Crystal	Symmetry	System	Method	WF [eV]
Ti5Sb	Cmmm	(010) surface plane, slab thickness = 13.0 Å	DFT-LDA	4.35